DFT results

PET-OMAD-S (machine-learned potential) predicts that arsenopyrite (iron arsenide sulfide) (-1.5% biaxial strain in the (001) plane) has a total energy per atom referenced to zero strain of 7.629 meV atom⁻¹ and an average of the two in-plane principal stresses (tension taken as positive) of -6.048 GPa.

PW91 predicts that Hf4Al2CN [P-3m1] (-0.8% biaxial strain in the (0001) plane) has a density of states N(E) averaged over approximately E_F ± 0.2 eV of 0.357 states/eV per atom.

LDA gives RuSi₂ [Fm-3m] (on the lattice of NiSi2) (remark: without LO-TO splitting) a highest optical phonon frequency at Γ of 375 1/cm.

LAK predicts that ScTaO4 [P-4m2] has a calculated band-gap energy of 3.3 eV.